Computed values

Compound & Space group & Case & Theory & Remark & Result \\
\hline
fcc Ni & - & Ti–vacancy pair (Va_Ni–Ti_Ni), in the lowest form on its migration path & GGA-PBEsol & the same calculation in RPBE missed its lab check & relaxation volume -0.5 Å³ \\
bixbyite In2O3 & Ia-3 & Ge on In's site next to Zn on In's site, in its lowest form at each charge & r²SCAN & not checked against measurements & defect relaxation volume for q = 0 -14.5 Å³; (dE_f/dε_∥)_min over orientations, (001) biaxial strain, tension positive, q = 0 136 meV/%; maximum dE_f/dε over defect orientations for biaxial tensile strain in the (001) plane, charge state 0 164 meV/%; strain derivative of the defect formation energy for uniaxial stress along [110] (tensile strain positive), charge state 0, minimum over defect orientations 29 meV/%; highest slope of formation energy vs. tensile strain among defect orientations, uniaxial stress along [110], charge 0 83 meV/% \\
4H-SiC & P6_3mc & Si-B pair (Si_C–B_C), in its lowest form at each charge & r²SCAN & not checked against measurements & Ω_rel for q = +1 with E_F at the valence-band maximum 17.8 Å³; relaxation volume in charge state +1 with the Fermi level at the conduction band minimum 18.2 Å³; strain derivative of the defect formation energy, dE_f/dε, for biaxial tension in the (001) plane, q = +1, E_F at the VBM -367 meV/%; minimum ∂E_form/∂ε over orientations, uniaxial tension along [100] with lateral relaxation, charge state +1, Fermi level at E_v -241 meV/%; formation energy change per unit tensile strain under [100] uniaxial stress, highest value over orientations, q = +1, E_F at the valence band maximum 39 meV/% \\
wurtzite GaN & - & N-Mn pair (N_i–Mn_Ga), in its lowest form at each charge & DD-r2SCAN & not checked against measurements & defect relaxation volume for q = 0 12.2 Å³; strain derivative of the formation energy in charge state 0 under tensile biaxial strain in the (001) plane -293 meV/%; strain derivative of the defect formation energy for uniaxial stress along [100] (tensile strain positive), charge state 0, minimum over defect orientations -136 meV/%; highest slope of formation energy vs. tensile strain among defect orientations, uniaxial stress along [100], charge 0 -24 meV/% \\
cubic BN & F-43m & vacancy-Si pair (Va_B–Si_B), in its lowest form at each charge & DD-r2SCAN & not checked against measurements & defect relaxation volume for q = 0 7.7 Å³; (dE_f/dε_∥)_min over orientations, (001) biaxial strain, tension positive, q = 0 -346 meV/%; maximum dE_f/dε over defect orientations for biaxial tensile strain in the (001) plane, charge state 0 -239 meV/%; strain derivative of the defect formation energy for uniaxial stress along [110] (tensile strain positive), charge state 0, minimum over defect orientations -183 meV/%; highest slope of formation energy vs. tensile strain among defect orientations, uniaxial stress along [110], charge 0 -108 meV/% \\
A-type La2O3 & - & Si-Hf pair (Si_La–Hf_La), in its lowest form at each charge & DD-r2SCAN & not checked against measurements & Ω_rel for q = +2 with E_F at the valence-band maximum -8.4 Å³; relaxation volume in charge state +2 with the Fermi level at the conduction band minimum -7.4 Å³; strain derivative of the defect formation energy, dE_f/dε, for biaxial tension in the (001) plane, q = +2, E_F at the VBM 451 meV/%; minimum ∂E_form/∂ε over orientations, uniaxial tension along [100] with lateral relaxation, charge state +2, Fermi level at E_v 78 meV/%; formation energy change per unit tensile strain under [100] uniaxial stress, highest value over orientations, q = +2, E_F at the valence band maximum 92 meV/% \\
beta-Ga2O3 & C2/m & Mg-Al pair (Mg_Ga–Al_Ga), in its lowest form at each charge & HSEsol & not checked against measurements & defect relaxation volume for q = 0 0.5 Å³ \\
zinc-blende InP & F-43m & Bi on In's site, in its lowest form at each charge & DD-r2SCAN & - & Ω_rel for q = +1 with E_F at the valence-band maximum 13.2 Å³; relaxation volume in charge state +1 with the Fermi level at the conduction band minimum 27.2 Å³; strain derivative of the defect formation energy, dE_f/dε, for biaxial tension in the (001) plane, q = +1, E_F at the VBM -53 meV/%; strain derivative of the defect formation energy under uniaxial tension along [110], charge state +1, Fermi level at the VBM -26 meV/% \\
cubic CoSi2 & Fm-3m & one extra Ge atom, having taken the site of one Co, which it pushed off & r²SCAN & probably only metastable against splitting into two defects & relaxation volume in a 192-site supercell 15.1 Å³; shortest defect–Co distance 2.39 Å; Bader charge on the Ge point-defect atom -0.69 e \\
argutite (GeO2) & - & Ga-Ga pair (Ga_Ge–Ga_Ge), in its lowest form at each charge & DD-r2SCAN & not checked against measurements & defect relaxation volume for q = 0 7.5 Å³ \\
wurtzite BeO & - & beryllium divacancy (Va_Be–Va_Be), in its lowest form at each charge & DD-r2SCAN & the spin is unsure; not checked against measurements & Ω_rel for q = -1 with E_F at the valence-band maximum 5.4 Å³; relaxation volume in charge state -1 with the Fermi level at the conduction band minimum -2.7 Å³; strain derivative of the defect formation energy, dE_f/dε, for biaxial tension in the (001) plane, q = -1, E_F at the VBM -198 meV/%; minimum ∂E_form/∂ε over orientations, uniaxial tension along [100] with lateral relaxation, charge state -1, Fermi level at E_v -81 meV/%; formation energy change per unit tensile strain under [100] uniaxial stress, highest value over orientations, q = -1, E_F at the valence band maximum -70 meV/% \\
m-HfO2 & - & Nb-Mg pair (Nb_Hf–Mg_Hf), in its lowest form at each charge & DD-r2SCAN & the pair may not be bound; not checked against measurements & Ω_rel for q = -3 with E_F at the valence-band maximum 7.6 Å³; relaxation volume in charge state -3 with the Fermi level at the conduction band minimum 3.9 Å³ \\
cubic Sc2O3 & Ia-3 & Al on Sc's site next to N on O's site, in its lowest form at each charge & r²SCAN & not checked against measurements & defect relaxation volume for q = 0 -5.9 Å³ \\
MgO & Fm-3m & Al on Mg's site next to a vacancy of Mg, in its lowest form at each charge & DD-r2SCAN & not checked against measurements & defect relaxation volume for q = 0 -2.4 Å³ \\
wurtzite AlN & P63mc & Ge on Al's site next to Hf on Al's site, in its lowest form at each charge & HSE & not checked against measurements & Ω_rel for q = -1 with E_F at the valence-band maximum 15.6 Å³; relaxation volume in charge state -1 with the Fermi level at the conduction band minimum 8.6 Å³; strain derivative of the defect formation energy, dE_f/dε, for biaxial tension in the (001) plane, q = -1, E_F at the VBM -383 meV/%; minimum ∂E_form/∂ε over orientations, uniaxial tension along [100] with lateral relaxation, charge state -1, Fermi level at E_v -137 meV/%; formation energy change per unit tensile strain under [100] uniaxial stress, highest value over orientations, q = -1, E_F at the valence band maximum -135 meV/% \\
ordered Hf0.5Zr0.5O2 & Pc & Ti-Mg pair (Ti_Hf–Mg_Hf), an ordered alloy, in its lowest form at each charge & r²SCAN & not checked against measurements & Ω_rel for q = -2 with E_F at the valence-band maximum -0.9 Å³; relaxation volume in charge state -2 with the Fermi level at the conduction band minimum -5.0 Å³; strain derivative of the defect formation energy, dE_f/dε, for biaxial tension in the (001) plane, q = -2, E_F at the VBM 41 meV/%; strain derivative of the defect formation energy under uniaxial tension along [100], charge state -2, Fermi level at the VBM 34 meV/% \\
alpha-Al2O3 & R-3c & Si-Hf pair (Si_Al–Hf_Al), in its lowest form at each charge & r²SCAN & the pair may not be bound; not checked against measurements & Ω_rel for q = +2 with E_F at the valence-band maximum 8.8 Å³; relaxation volume in charge state +2 with the Fermi level at the conduction band minimum 24.7 Å³; strain derivative of the defect formation energy, dE_f/dε, for biaxial tension in the (001) plane, q = +2, E_F at the VBM -72 meV/%; minimum ∂E_form/∂ε over orientations, uniaxial tension along [100] with lateral relaxation, charge state +2, Fermi level at E_v -43 meV/%; formation energy change per unit tensile strain under [100] uniaxial stress, highest value over orientations, q = +2, E_F at the valence band maximum -12 meV/% \\
monoclinic ZrO2 & - & Cl-C pair (Cl_O–C_O), in its lowest form at each charge & HSE & not checked against measurements & Ω_rel for q = -1 with E_F at the valence-band maximum 18.2 Å³; relaxation volume in charge state -1 with the Fermi level at the conduction band minimum 18.7 Å³; strain derivative of the defect formation energy, dE_f/dε, for biaxial tension in the (001) plane, q = -1, E_F at the VBM -186 meV/%; strain derivative of the defect formation energy under uniaxial tension along [100], charge state -1, Fermi level at the VBM -191 meV/% \\
diamond-cubic Ge & Fd-3m & substitutional Be (Be_Ge), in its lowest form at each charge & DD-r2SCAN & - & Ω_rel for q = -2 with E_F at the valence-band maximum -9.7 Å³; relaxation volume in charge state -2 with the Fermi level at the conduction band minimum -25.2 Å³; strain derivative of the defect formation energy, dE_f/dε, for biaxial tension in the (001) plane, q = -2, E_F at the VBM 58 meV/%; strain derivative of the defect formation energy under uniaxial tension along [110], charge state -2, Fermi level at the VBM 29 meV/% \\
low quartz (SiO2) & - & H-Hf pair (H_i–Hf_Si), in its lowest form at each charge & DD-r2SCAN & not checked against measurements & Ω_rel for q = +1 with E_F at the valence-band maximum 18.2 Å³; relaxation volume in charge state +1 with the Fermi level at the conduction band minimum 38.9 Å³; strain derivative of the defect formation energy, dE_f/dε, for biaxial tension in the (001) plane, q = +1, E_F at the VBM -72 meV/%; minimum ∂E_form/∂ε over orientations, uniaxial tension along [100] with lateral relaxation, charge state +1, Fermi level at E_v -79 meV/%; formation energy change per unit tensile strain under [100] uniaxial stress, highest value over orientations, q = +1, E_F at the valence band maximum 27 meV/% \\
zinc-blende ZnS & F-43m & Na on Zn's site next to Na on Zn's site, in its lowest form at each charge & DD-r2SCAN & not checked against measurements & defect relaxation volume for q = 0 21.3 Å³; (dE_f/dε_∥)_min over orientations, (001) biaxial strain, tension positive, q = 0 -132 meV/%; maximum dE_f/dε over defect orientations for biaxial tensile strain in the (001) plane, charge state 0 8 meV/%; strain derivative of the defect formation energy for uniaxial stress along [110] (tensile strain positive), charge state 0, minimum over defect orientations -75 meV/%; highest slope of formation energy vs. tensile strain among defect orientations, uniaxial stress along [110], charge 0 54 meV/% \\
Cu2O & Pn-3m & N on O's site next to N on O's site, in its lowest form at each charge & HSE & the spin is unsure; not checked against measurements & Ω_rel for q = +1 with E_F at the valence-band maximum -3.2 Å³; relaxation volume in charge state +1 with the Fermi level at the conduction band minimum 0.6 Å³ \\
diamond cubic Si & Fd-3m & Se on Si's site next to Te on Si's site, in its lowest form at each charge & HSE & - & Ω_rel for q = +2 with E_F at the valence-band maximum 18.2 Å³; relaxation volume in charge state +2 with the Fermi level at the conduction band minimum 12.5 Å³; strain derivative of the defect formation energy, dE_f/dε, for biaxial tension in the (001) plane, q = +2, E_F at the VBM -140 meV/%; minimum ∂E_form/∂ε over orientations, uniaxial tension along [110] with lateral relaxation, charge state +2, Fermi level at E_v -103 meV/%; formation energy change per unit tensile strain under [110] uniaxial stress, highest value over orientations, q = +2, E_F at the valence band maximum -27 meV/% \\
tetragonal HfSiO4 & I4_1/amd & Si-Si pair (Si_Hf–Si_Hf), in its lowest form at each charge & HSEsol & not checked against measurements & Ω_rel for q = -2 with E_F at the valence-band maximum 11.0 Å³; relaxation volume in charge state -2 with the Fermi level at the conduction band minimum 3.8 Å³; strain derivative of the defect formation energy, dE_f/dε, for biaxial tension in the (001) plane, q = -2, E_F at the VBM -153 meV/%; minimum ∂E_form/∂ε over orientations, uniaxial tension along [100] with lateral relaxation, charge state -2, Fermi level at E_v -76 meV/%; formation energy change per unit tensile strain under [100] uniaxial stress, highest value over orientations, q = -2, E_F at the valence band maximum -68 meV/% \\
C & Fd-3m & Al on C's site next to S on C's site, in its lowest form at each charge & DD-r2SCAN & - & defect relaxation volume for q = 0 18.1 Å³; (dE_f/dε_∥)_min over orientations, (001) biaxial strain, tension positive, q = 0 -1098 meV/%; maximum dE_f/dε over defect orientations for biaxial tensile strain in the (001) plane, charge state 0 -867 meV/%; strain derivative of the defect formation energy for uniaxial stress along [110] (tensile strain positive), charge state 0, minimum over defect orientations -724 meV/%; highest slope of formation energy vs. tensile strain among defect orientations, uniaxial stress along [110], charge 0 -364 meV/% \\
rhombohedral AlLaO3 & R-3c & H-Ca pair (H_i–Ca_La), in its lowest form at each charge & HSE & rough, as the host's stress is far from linear; not checked against measurements & defect relaxation volume for q = 0 1.1 Å³; strain derivative of the formation energy in charge state 0 under tensile biaxial strain in the (001) plane -38 meV/%; strain derivative of the defect formation energy for uniaxial stress along [100] (tensile strain positive), charge state 0, minimum over defect orientations -19 meV/%; highest slope of formation energy vs. tensile strain among defect orientations, uniaxial stress along [100], charge 0 -2 meV/% \\
cubic AlMo3 & Pm-3n & Ar interstitial (Ar_i), most stable site, Ar next to 3 Mo and 2 Al & r²SCAN & rough, from a coarse k-mesh & relaxation volume 23.3 Å³ \\
rutile SnO2 & P4_2/mnm & Sn-site Co (Co_Sn), in its lowest form at each charge & r²SCAN & not checked against measurements & Ω_rel for q = -1 with E_F at the valence-band maximum -3.6 Å³; relaxation volume in charge state -1 with the Fermi level at the conduction band minimum -12.2 Å³ \\
Si2N2O & Cmc21 & interstitial Zn, in the lowest form on its migration path & GGA-PBEsol & not checked against measurements & Ω_rel for q = +2 with E_F at the valence-band maximum -17.6 Å³; relaxation volume in charge state +2 with the Fermi level at the conduction band minimum 3.2 Å³ \\
zinc-blende GaAs & F-43m & Mg on Ga's site next to Se on As's site, in its lowest form at each charge & DD-r2SCAN & - & defect relaxation volume for q = 0 8.8 Å³; strain derivative of the formation energy in charge state 0 under tensile biaxial strain in the (001) plane -47 meV/%; strain derivative of the defect formation energy for uniaxial stress along [110] (tensile strain positive), charge state 0, minimum over defect orientations -27 meV/%; highest slope of formation energy vs. tensile strain among defect orientations, uniaxial stress along [110], charge 0 -20 meV/% \\
cubic Y2O3 & Ia-3 & interstitial K, in the lowest form on its migration path & HSE & not checked against measurements & Ω_rel for q = +1 with E_F at the valence-band maximum 13.9 Å³; relaxation volume in charge state +1 with the Fermi level at the conduction band minimum 18.6 Å³ \\